Calculated properties

Mg1 Pt6 Sn1 in P4/mmm, No. 123 by DFT (LDA) → D(E) averaged from about 0.4 eV below to about 0.4 eV above E$_F$ 0.620 states/eV per atom
C40 TaSi2 in P6422, (11-20) surface, 10.3 Å film by r2SCAN+SOC → work function Φ 4.24 eV [expt.: TaSi2 (P6222): work function 4.71 eV (298 K)]
Ag1 Au1 Mg1 Sr1 in R3m, No. 160, (11$\bar{2}$0) facet, thickness t = 11.7 Å by r2SCAN+SOC → work function Φ 3.42 eV
Al1 H1 Si1 Sr1 in P3m1, No. 156, (11$\bar{2}$0) facet, thickness t = 4.2 Å by HSEsol → calculated lowest direct bandgap 1.535 eV
Al4 Co2 Cu1 Ni1 in Amm2, No. 38, neutral N interstitial ($\mathrm{N_{i}}$), 32-atom cell, chemical potentials of the pure elements by DFT (r2SCAN) → formation enthalpy 1.55 eV
Al3 In2 N8 Sc3 in P3m1, No. 156, neutral vacancy on the In sublattice ($\mathrm{V_{In}}$) (site 2 of 2), supercell of 48 atoms by DFT (LDA) → total magnetization of the cell 2.998 Bohr magnetons, largest atomic spin magnetic moment 0.925 Bohr magnetons
Ca1 Fe1 Mn1 Si2 in I$\bar{4}$m2, No. 119 by DFT (PBEsol) → mean atomic volume 15.2 Å^3/atom
Ca2 Pt1 Si1 in P2$_1$/m, No. 11 by DFT (PBEsol) → mean atomic volume 23.8 Å^3/atom
Al5 As2 P3 in Cm, No. 8 by hybrid DFT (HSE06) → calculated lowest direct bandgap 2.441 eV
Al1 Ga3 Se6 in Cm, No. 8 by TASK → calculated VBM–CBM gap 3.02 eV
LuAuIn in P-62m, (10-10) surface, 13.3 Å film by hybrid DFT (HSE06) → work function Φ 3.82 eV
Al1 Ca4 Zn1 in P4/mmm, No. 123 by MACE-MPA-0 (machine-learned potential) → lowest q = 0 optical phonon frequency ν$_{opt}$ (minus sign if imaginary) 59.85 cm^-1
Mn3 N2 in R$\bar{3}$c, No. 167 by r2SCAN+rVV10 → total magnetic moment per atom 1.77 μ_B/atom
KScSeTe in R3m by DFT (r2SCAN) → calculated lowest direct bandgap 1.750 eV
Br2 K2 Na2 O1 in I4/mmm, No. 139 by DFT (PBEsol) → elastic tensor component C$_{44}$ 8.05 GPa, maximum zone-centre phonon frequency ω$_{max}$ of the modelled cell 402.9 cm^-1, polycrystalline Poisson's ratio ν (Hill average) 0.286, aggregate compressional wave velocity V$_P$ 3.544 km s⁻¹, polycrystalline shear wave velocity 1.940 km s⁻¹, θ$_D$ from elastic constants 212.8 K
As1 Pb3 Zr5 in P6$_3$/mcm, No. 193, neutral vacancy on the Zr sublattice ($\mathrm{V_{Zr}}$) (8-fold site), supercell of 36 atoms by DFT (PBEsol) → D(E) averaged from about 0.4 eV below to about 0.4 eV above E$_F$ 0.593 states/eV per atom
ScAg8 in I4/mmm, neutral Sc-on-Ag antisite (next to 11 Ag and 1 Sc), 27-atom cell by DFT (r2SCAN) → mean radial displacement of the defect's first coordination shell (positive outward) 0.010 Å, maximum change in position of a host atom 0.094 Å
Co3 Ge1 Ni1 Si1 in Pmn2$_1$, No. 31 by DFT (PBEsol) → D(E) averaged from about 0.4 eV below to about 0.4 eV above E$_F$ 0.876 states/eV per atom, near-E$_F$ spin polarization -22.41 %, largest atomic spin magnetic moment 0.595 Bohr magnetons
B1 Co1 Ni2 in Cmcm, No. 63, (110) facet, thickness t = 12.9 Å by DFT (PBEsol) → work function Φ 4.87 eV
Ba3 Sb4 Sc2 in C2/m, No. 12 by hybrid DFT (HSE06) → calculated largest energy gap near the Fermi level 0.424 eV, calculated E$_{LUMO}$ − E$_{HOMO}$ 0.424 eV
Ga8 Pd4 Y1 in C2/m, No. 12, neutral vacancy on the Ga sublattice ($\mathrm{V_{Ga}}$) (14-fold site), 26-atom cell, chemical potentials of the pure elements by hybrid DFT (HSE06) (remark: doubtful: it includes the strain energy of another functional's geometry) → formation enthalpy 1.14 eV
Al4 Mo1 in Cm, No. 8, Mg dopant on a Mo site ($\mathrm{Mg_{Mo}}$) (10-fold site), 1-in-6 replacement by DFT (r2SCAN) → ΔE$_{sub}$ 2.15 eV
Al3 Dy1, (111) film, thickness ~7 Å, Li replacing the outermost Dy atoms by DFT (r2SCAN) → D(E) averaged from about 0.2 eV below to about 0.2 eV above E$_F$ 0.792 states/eV per atom, largest atomic spin magnetic moment 4.738 Bohr magnetons
MgCdO2 in Pmmn, (010) surface, 9.0 Å film by hybrid DFT (HSE06) → calculated lowest direct bandgap 3.007 eV